Computed values

aqueous-phase scission of the scandium–oxygen bond in Sc(OH)F(H2O)-OSc(OH)2(H2O) (a molecular model for Sc2O3) by H2O2 (whose oxygen–oxygen bond stays intact), 3 added explicit waters, c(etchant) = 1 mol/L, via initial addition of the new group to the metal / ωB97M-V/SMD//B3LYP-D4 (remark: this method missed its lab check; the change with temperature is unreliable; the metal has fewer neighbors than in many solids, so may react far more easily than its film; the metal may hold too few waters; ωB97M-V's barriers on metals are below measured ones; forms with a further bridge, which can be much lower, were left out) / largest free energy barrier at 80 °C measured from the reactants or any preceding on- or off-pathway minimum: 47.7 kJ/mol / log10 of the reaction rate per bond in 1/s from the Eyring equation at 80 °C with 1 M etchant: 5.8
aqueous cleavage of the Si-H bond of SiH-H on an edge of a ten-atom cage cut from silicon and capped with H, as on a (100) face (a cluster model of silicon) by water (helped by NH3), with 3 extra explicit water molecules and 1 M etchant, via an associative route / ωB97M-V/SMD//B3LYP-D4 (remark: this method missed its lab check; the change with temperature is unreliable) / largest free energy barrier at 80 °C measured from the reactants or any preceding minimum: 106.4 kJ/mol / log10 of the reaction rate per bond in 1/s from the Eyring equation at 80 °C with 1 M etchant: -2.9
the aqueous cleavage of the Si-N bond of Si(CH3)(OH)2-NHSiH3 (a cluster model of SiCN) by HF with H3PO4, 3 further explicit waters, etchant at 1 mol/L, its parts already together, associative path / ωB97M-V/SMD//B3LYP-D4 (remark: this method missed its lab check; the change with temperature is unreliable; ωB97M-V's Si-N barriers are far below those from measured etch rates) / largest free energy barrier at 80 °C measured from the reactants or any preceding minimum: 47.4 kJ/mol / log10(k_Eyring/s⁻¹) per bond at 80 °C with 1 mol/L pre-associated etchant: 5.9 / largest free energy barrier at 160 °C measured from the reactants or any preceding minimum: 65.2 kJ/mol / log10(k_Eyring/s⁻¹) per bond at 160 °C with 1 mol/L pre-associated etchant: 5.1
F⁻-induced Si–Si bond scission in the silicon model cluster SiF3–SiH(SiH3)2 in water, with 3 extra explicit water molecules and 1 M etchant, via an associative route / ωB97M-V/SMD//B3LYP-D4 (remark: this method missed its lab check; the change with temperature is unreliable) / largest free energy barrier at 80 °C measured from the reactants or any preceding minimum: 55.5 kJ/mol / log10 of the reaction rate per bond in 1/s from the Eyring equation at 80 °C with 1 M etchant: 4.7
aqueous Si-O scission with H3PO4 as the etching species (Si(OH)F2-OSiH3 cluster for SiO2), with 4 extra explicit water molecules and 1 M etchant, via an associative route / ωB97M-V/SMD//B3LYP-D4 (remark: this method missed its lab check; the change with temperature is unreliable) / largest free energy barrier at 80 °C measured from the reactants or any preceding minimum: 59.1 kJ/mol / log10 of the reaction rate per bond in 1/s from the Eyring equation at 80 °C with 1 M etchant: 4.1 / largest free energy barrier at 160 °C measured from the reactants or any preceding minimum: 75.1 kJ/mol / log10 of the reaction rate per bond in 1/s from the Eyring equation at 160 °C with 1 M etchant: 3.9
oxidation of the Ge–Si bond in Ge(SiH3)(OH)2-SiH3 (a cluster model of SiGe) by aqueous H2O2 in the presence of NH3, +3 explicit H2O, [preassociated etchant] = 1 M, stepwise oxidation / ωB97M-V/SMD//B3LYP-D4 (remark: this method missed its lab check; the change with temperature is unreliable; ωB97M-V's barriers for Ge and SiGe are far above those from measured etch rates) / largest free energy barrier at 80 °C measured from the reactants or any preceding minimum: 59.5 kJ/mol / log10(k_Eyring/s⁻¹) per bond at 80 °C with 1 mol/L pre-associated etchant: 4.1
Si-H bond oxidation by H2O2 with NH3 in aqueous solution, Si(GeH3)3-H cluster model of SiGe, +3 explicit H2O, [preassociated etchant] = 1 M, stepwise oxidation / ωB97M-V/SMD//B3LYP-D4 (remark: this method missed its lab check; the change with temperature is unreliable; probably too high, as this functional overestimates saddles with a long O-O bond) / largest free energy barrier at 80 °C measured from the reactants or any preceding minimum: 131.6 kJ/mol / log10(k_Eyring/s⁻¹) per bond at 80 °C with 1 mol/L pre-associated etchant: -6.6
NH3-aided attack of water that breaks the Ge–Ge bond of the Ge cluster model Ge(GeH3)3-GeH3 in the aqueous phase, reactants plus 3 explicit H2O, etchant conc. 1 M, direct non-adduct route / ωB97M-V/SMD//B3LYP-D4 (remark: this method missed its lab check; the change with temperature is unreliable; ωB97M-V's barriers for Ge and SiGe are far above those from measured etch rates) / largest free energy barrier at 80 °C measured from the reactants or any preceding minimum: 163.3 kJ/mol / log10 of the reaction rate per bond in 1/s from the Eyring equation at 80 °C with 1 M etchant: -11.3
aqueous cleavage of the Sn-O bond of Sn(OH)3-OIn(OH)2(H2O) (a cluster model of an oxide of In, Ga, Zn or Sn, such as IGZO or ITO) by water, extra explicit H2O: 3, medium: pure water, reaction: hydrolysis / ωB97M-V/SMD//B3LYP-D4 (remark: this method missed its lab check; the change with temperature is unreliable; the metal has fewer neighbors than in many solids, so may react far more easily than its film; the metal may hold too few waters; ωB97M-V's barriers on metals are below measured ones; forms with a further bridge, which can be much lower, were left out) / largest free energy barrier at 80 °C measured from the reactants or any preceding minimum: 42.2 kJ/mol / lg(k/s⁻¹) per bond from Eyring theory in pure H2O at 80 °C: 6.6 / largest free energy barrier at 160 °C measured from the reactants or any preceding minimum: 41.1 kJ/mol / lg(k/s⁻¹) per bond from Eyring theory in pure H2O at 160 °C: 8.0